According to DFT-r2SCAN, B1 ZrN (+3% biaxial strain in the (001) plane, other dimensions held) (remark: without LO-TO splitting) has a highest optical phonon frequency at Γ of 476 cm-1.

According to MACE-MPA-0 (machine-learned potential), Rb<sub>2</sub>Ag<sub>8</sub>Te<sub>3</sub>Se<sub>3</sub> (Pmm2) (remark: without LO-TO splitting) has a highest optical phonon frequency at Γ of 141 cm-1.